Simulation summary

Q: What does RPBE on r2SCAN geometries give for dissolved Sc in VN [P-6m2] (rich limits set by the pure elements or spontaneous vacancies, ignoring other compounds) (remark: the same calculation in r2SCAN missed its lab check; this route is in doubt)?
A: The activation energy for V-vacancy-mediated diffusion at equilibrium under V-rich conditions, referenced to the most stable site is 5.83 eV and the equilibrium activation energy for diffusion by the V vacancy mechanism, relative to its most stable site (N-rich limit) is 3.88 eV.